DFT (PBEsol) run on W2Mo (space group Cmcm), +2.4% biaxial strain in the (001) plane, other dimensions held finished: calculated bandgap energy = 0.0 eV
PBEsol+DMFT run on CoPtSn8 (space group C222) finished: calculated bandgap energy = 0.0 eV
GLLB-SC run on Cs4Mg2Cd2Sb3As (space group Fmm2), at p = 1.5 GPa finished: calculated bandgap energy = 1.0 eV
MS-PBEl run on Mg2NiAl (space group P6_3/mmc), uniaxial strain ∥ [1-100]: +1.5%, transverse dimensions constant finished: calculated bandgap energy = 0.0 eV
HSE06+D3(BJ) run on AlGeTe3 (space group P-31m) finished: calculated bandgap energy = 1.7 eV
hybrid DFT (HSE06) run on SrZrN2 (space group I-42d) finished: calculated bandgap energy = 3.2 eV
HSE12s run on BaSn (space group P6_3/mmc) finished: calculated bandgap energy = 0.0 eV
HSE12s run on CaYFe2O5 (space group P4/mmm) finished: calculated bandgap energy = 0.0 eV